Formula; Symmetry; System; Theory; Remark; Result
GaN; -; germanium dopant on a gallium site, in the q = +1 charge state; DFT (r2SCAN); such values missed their lab check, which had only other elements; initial-state Ga 2p core-level binding-energy shift relative to the perfect crystal, averaged over 12 atoms 3.2 Å from the defect center 0.49 eV
monoclinic ZnGaInO4; No. 10; silicon dopant on a gallium site, host with row-type Ga–Zn order, defect in charge state q = +1; DFT (r2SCAN); such values missed their lab check, which had only other elements; "initial-state Ga 2p core-level binding-energy shift relative to the perfect crystal, averaged over 2 atoms 3.3 Å from the defect center 0.53 eV; initial-state Zn 2p core-level binding energy shift relative to the pristine crystal, averaged over 2 atoms at 3.3 Å from the defect center (lower value of 2 inequivalent site types at that distance) 0.42 eV; initial-state Zn 2p core-level binding energy shift relative to the pristine crystal, averaged over 2 atoms at 3.3 Å from the defect center (higher value of 2 inequivalent site types at that distance) 0.51 eV; initial-state In 3d core-level binding-energy shift relative to the perfect crystal, averaged over 3 atoms 3.5 Å from the defect center 0.36 eV; initial-state shift in Ga 2p core-electron binding energy (ΔCEBE) from its perfect-crystal value, for a single atom 3.5 Å from the defect center 0.24 eV"